DFT results

(C2H6)(CH4)(HCl)2(PBrF2) (P-1), (1 0 0) surface
functional: r²SCAN+rVV10
ionisation energy: 7.24 eV

Ni4SiP7 (R3)
functional: r2SCAN
volumetric mass density: 4.90 g/cm^3
decomposition energy (negative if stable): 76 meV atom⁻¹
crystal binding energy relative to isolated atoms: 4.27 eV per atom
Fermi-level density of states: 0.30 per eV per atom

NbMg3NaAs4 (P-43m), temperature: 300
functional: r2SCAN
largest principal value of the r2SCAN BTE lattice thermal conductivity tensor at 300 K: 5.12 W/(m·K)
mean κ_lat at 300 K with no phonon–isotope scattering (r2SCAN phonon BTE): 5.15 W/(m·K)
four-phonon (4ph) share of scattering among the phonons responsible for heat transport at 300 K from the Peierls–Boltzmann equation in r2SCAN: 16.2 %
Λ at κ_cum/κL = 0.5 (r2SCAN phonon BTE, 300 K): 87.9 nm
a-axis lattice thermal conductivity at 300 K (r2SCAN, phonon BTE): 5.12 W/(m·K)
κL along b at 300 K (r2SCAN, phonon BTE): 5.12 W/(m·K)

ScNbO4 (Pnc2)
functional: HSE06
net magnetization: 0.00 μB per atom

Bi2InK2Rb (Ibam)
functional: HSE06
calculated lowest direct bandgap: 0.59 eV

TiPd2O6 (P4_2/mnm)
functional: r2SCAN
mean atomic volume: 10.6 Å³ per atom

B1 scandium nitride
functional: r²SCANh
net magnetization: 0.00 μB per atom

YGaAl (P63/mmc)
functional: r2SCAN
rigidity modulus: 48 GPa
elastic modulus (E): 118 GPa